First-principles data

HSE06 on r²SCAN+rVV10 geometries predicts that a polar o-phase (Pca21) ZrO2 (101) film with 8 layers of metal ions and vacuum on both sides (polar c axis, -1.5% in-plane biaxial strain, 1 OH⁻ on the P+ face and 1 H⁺ on the P− face per 36 Å²) (remark: not checked against measurements; sensitive to the arrangement of H) has a vacuum level at the polarization's positive face minus that at its negative face of 0.03 eV.
r²SCAN on r²SCAN+rVV10 geometries gives a free-standing (011) film of 8 cation layers cut from polar orthorhombic (Pca21) Hf0.5Zr0.5O2 (polar axis c, Hf and Zr in alternate planes, at +3% biaxial strain, with 1 × (OH⁻ added on the positive face and H⁺ added on the negative face) per 40 Å² cell) (remark: not checked against measurements; sensitive to the arrangement of H) a vacuum level at the polarization's positive face minus that at its negative face of 1.78 eV.
r²SCAN+rVV10 predicts that a polar o-phase (Pca21) HfO2 (111) film with 5 layers of metal ions and vacuum on both sides (top and bottom surfaces each with 2 NH replacing oxygen per 45 Å² cell, polar direction c) (remark: not checked against measurements; sensitive to the arrangement of H) has a vacuum level at the polarization's positive face minus that at its negative face of -1.49 eV and a change in ionisation energy from the bare film (from the bulk band edge, mean of both faces) of -1.34 eV.